Computed values

B at the Σ13 (510)[001] symmetric tilt grain boundary in bcc W (1.3 solute atoms per nm²) was studied in PBEsol (remark: the same calculation in r2SCAN missed its lab check), where its segregation energy from its most stable site in bulk W (negative if bound) (most stable site) equals -4.68 eV.